{"formula": "GaScN2", "sg": "P4/mmm, #123", "xc": "GGA-PBEsol", "crystal density [g/cm³]": 5.660, "average nearest-neighbour interatomic distance [Å]": 2.182, "unit-cell parameter a [Å]": 3.086, "length of lattice vector c [Å]": 4.397, "average distance from the Ga site to its 6 nearest neighbors [Å]": 2.187}
{"formula": "NbSc2SrO6", "sg": "R32, #155", "xc": "GGA-PBEsol", "crystal density [g/cm³]": 4.863, "average nearest-neighbour interatomic distance [Å]": 2.001, "unit-cell parameter a [Å]": 5.630, "length of lattice vector c [Å]": 13.68, "average distance from the Nb site to its 3 nearest neighbors [Å]": 1.932}
{"formula": "Rb6ScAlO6", "sg": "Cm", "xc": "GGA-PBE", "crystal density [g/cm³]": 3.742, "average nearest-neighbour interatomic distance [Å]": 2.283, "unit-cell parameter a [Å]": 7.399, "lattice constant b [Å]": 11.86, "length of lattice vector c [Å]": 7.055, "cell angle beta (conventional cell) [degrees]": 102.6}
{"formula": "Ta2LaYO8", "sg": "C2, #5", "xc": "GGA-PBE", "crystal density [g/cm³]": 7.463, "average nearest-neighbour interatomic distance [Å]": 1.987, "unit-cell parameter a [Å]": 7.154, "lattice constant b [Å]": 11.31, "length of lattice vector c [Å]": 5.146, "cell angle beta (conventional cell) [degrees]": 129.9}
{"formula": "Zr4O7Te", "sg": "Pmm2", "xc": "GGA-PBEsol", "crystal density [g/cm³]": 5.949, "average nearest-neighbour interatomic distance [Å]": 2.106, "unit-cell parameter a [Å]": 3.494, "lattice constant b [Å]": 3.769, "length of lattice vector c [Å]": 12.81, "average distance from the Te site to its 2 nearest neighbors [Å]": 2.771}
{"formula": "ZnSiAs2", "sg": "P3m1, #156", "xc": "LDA", "crystal density [g/cm³]": 4.817, "average nearest-neighbour interatomic distance [Å]": 2.347, "unit-cell parameter a [Å]": 3.886, "length of lattice vector c [Å]": 6.413, "average distance from the Zn site to its 4 nearest neighbors [Å]": 2.371, "measured": "ZnSiAs2 (chalcopyrite, I-42d): density 4.7 g/cm³"}
{"formula": "CCr2", "sg": "P-3m1", "xc": "GGA-PBEsol", "crystal density [g/cm³]": 6.745, "average nearest-neighbour interatomic distance [Å]": 1.936, "unit-cell parameter a [Å]": 2.798, "length of lattice vector c [Å]": 4.211, "average distance from the Cr site to its 3 nearest neighbors [Å]": 1.936}
{"formula": "CaS3", "sg": "Pmm2, #25", "xc": "GGA-PBEsol", "crystal density [g/cm³]": 2.718, "average nearest-neighbour interatomic distance [Å]": 2.463, "unit-cell parameter a [Å]": 4.218, "lattice constant b [Å]": 5.092, "length of lattice vector c [Å]": 3.876, "average distance from the Ca site to its 6 nearest neighbors [Å]": 2.843}
{"formula": "GaIn3As4", "sg": "R3m, #160", "xc": "GGA-PBEsol", "crystal density [g/cm³]": 5.525, "average nearest-neighbour interatomic distance [Å]": 2.564, "unit-cell parameter a [Å]": 4.230, "length of lattice vector c [Å]": 41.54, "average distance from the As site to its 4 nearest neighbors [Å]": 2.593}
{"formula": "BiAgO2", "sg": "R-3m, #166", "xc": "GGA-PBE", "crystal density [g/cm³]": 9.101, "average nearest-neighbour interatomic distance [Å]": 2.475, "unit-cell parameter a [Å]": 3.603, "length of lattice vector c [Å]": 16.98, "average distance from the O site to its 6 nearest neighbors [Å]": 2.519}
{"formula": "ZnSrSi3", "sg": "I4mm, #107", "xc": "GGA-PBE", "crystal density [g/cm³]": 4.012, "average nearest-neighbour interatomic distance [Å]": 2.668, "unit-cell parameter a [Å]": 4.495, "length of lattice vector c [Å]": 9.720, "average distance from the Zn site to its 5 nearest neighbors [Å]": 2.552}
{"formula": "FeBi2ScO6", "sg": "R3, #146", "xc": "GGA-PBE", "crystal density [g/cm³]": 7.532, "average nearest-neighbour interatomic distance [Å]": 2.069, "unit-cell parameter a [Å]": 5.709, "length of lattice vector c [Å]": 14.41, "average distance from the Fe site to its 6 nearest neighbors [Å]": 2.086}